Simulation summary

hexagonal Ti3Zr3Ge2As (P-62m), biaxial ε∥ = -1%, (0001) plane
functional: PBEsol+DMFT
largest paramagnetic-state d-shell local moment at long times: 0.106 μB
maximum equal-time d-shell moment: 1.637 μB
quasiparticle mass enhancement: 1.103

ilmenite-type ZnSnO3 (R-3)
functional: HISS
atomic volume: 11 Å3/atom

W3N2 (R-3c)
functional: r2SCAN
ρ(300 K): 95 μΩ·cm

rock-salt CdS (Fm-3m), +0.5% biaxial strain in the (110) plane
functional: HISS
min. optical phonon freq. at Γ (imag. as negative): 115.5 cm⁻¹

monoclinic HgCu2SiS4 (Pc)
functional: HSE06
min. optical phonon freq. at Γ (imag. as negative): 40.68 cm⁻¹

monoclinic TiZr2SSe5 (Cm), under 2 GPa
functional: r2SCAN+D3(BJ)
unit-cell edge length a: 13.39 Å
b lattice parameter: 3.655 Å
unit-cell parameter c: 8.617 Å
theoretical density: 5.349 g cm⁻³
mean distance to the closest neighbouring atom: 2.563 Å
minimum first-shell distance around S: 2.422 Å

rhombohedral W2Sr2BaO9 (R3m)
functional: r2SCAN+D3(BJ)
remark: doubtful: it includes the strain energy of another functional's geometry
energy relative to the composition-weighted average of Ba3W2O9 and Sr3W2O9 in their R-3m forms: 4.154 meV per atom

triclinic CdZn3Hg2Se6 (P1)
functional: PET-OMat-S (machine-learned potential)
formation enthalpy: -0.5 eV atom⁻¹